Computed values

Compound; System; Theory; Remark; log10(k_Eyring/s⁻¹) per bond at 80 °C with 1 mol/L etchant; log10(k_Eyring/s⁻¹) per bond at 160 °C with 1 mol/L etchant
the aqueous cleavage of the Si-Cl bond of Si(OSiH3)(OH)2-Cl (a cluster model of SiO2 with leftover Cl) by acid hydrolysis with H3O⁺; 3 further explicit waters, etchant at 1 mol/L, associative path; LC-ωPBE-D3(BJ)/SMD//B3LYP-D4; "this method missed its lab check; the change with temperature is unreliable; probably too high, as the hydronium must stay beside the bond"; 1.5; 1.6